MACE-MPA-0 (machine-learned potential) gives ZrHfSiGeO8 (I-4m2) a Hill shear modulus of 84.60 GPa, an E_VRH of 222.2 GPa, an elastic constant C11 of 340.7 GPa, an elastic constant C12 of 70.28 GPa, an elastic constant C13 of 139.9 GPa and an elastic constant C33 of 443.7 GPa. DFT (LDA) gives the (001) surface of TiO2(B) (C2/m) (19.0 Å film) (remark: doubtful: it includes the strain energy of another functional's geometry) a specific surface energy of 0.89 J/m2. In experiments on TiO2 (rutile, P42/mnm), the mean surface energy is 2.2 J/m² (anhydrous surface). DFT (PBE) predicts that the (010) GeSi5 surface (Imm2) (11.7-Å-thick slab passivated with hydrogen) has a slab thickness between the outermost non-H nuclei of 9.767 Å and a shortest distance between non-H atoms of 2.362 Å. DFT (PBE) gives a 2D sheet of GaIn2Al3Se6 a theoretical bandgap of 2.12 eV. rev-vdW-DF2 gives Sn2SbS2I3 (Cmc2_1) a theoretical bandgap of 0.67 eV. Experimentally, Sn2SbS2I3 (orthorhombic, Cmcm) has a band gap of 1.65 eV. DFT (PBE) gives a neutral vacancy on the Zr sublattice (V_{Zr}) (site 1 of 2) in TiZr2HfO8 (Pm) (simulation box of 24 atoms) a theoretical max. energy gap near EF of 2.680 eV and a theoretical ε(lowest unoccupied) − ε(highest occupied) of 2.680 eV. r2SCAN+rVV10 gives BiSb5Se3Te6 (Cm) a mean layer spacing of 10.17 Å. SCAN predicts that Si4Sn3Ge (Pm) (remark: doubtful: it includes the strain energy of another functional's geometry) has a mixing enthalpy with respect to R-3m SiSn and R-3m SiGe of 29.14 meV/atom.